Calculated properties

| crystal | space group | system | theory | remark | E_f [eV atom⁻¹] |
|---|---|---|---|---|---|
| Ca2AuN | Cmcm | - | DFT-r2SCAN | - | -0.94 |
| PtSn2Se6 | R-3, #148 | atomically thin sheet, 1L | rev-vdW-DF2 | - | -0.33 |
| Ba3SrSn2Te6 | P1 | - | DFT-r2SCAN | - | -1.45 |
| In3Gd2Yb | P-3m1, #164 | - | mBEEF | doubtful: it includes the strain energy of another functional's geometry | -0.57 |
| SnRu8Ti4Ge3 | Pm-3m, #221 | - | PET-MAD-S 1.6 (machine-learned potential) | - | -0.75 |
| BiCu | Pmma, #51 | atomically thin sheet, 1L | PET-MAD-S 1.6 (machine-learned potential) | doubtful: it includes the strain energy of another functional's geometry | 0.10 |
| Sc4CSn2 | I4/mmm, #139 | - | DFT-HSE06 | doubtful: it includes the strain energy of another functional's geometry | -0.89 |
| Ga2CuAgTe2Se2 | C2, #5 | - | r²SCAN+D3(BJ) | - | -0.40 |